Computed values

| compound | symmetry | method | lowest optical phonon at the zone centre (negative if imaginary) [cm⁻¹] |
|---|---|---|---|
| MgZn7S5Se3 | P3m1 | SevenNet-0 (machine-learned potential) | 27.53 |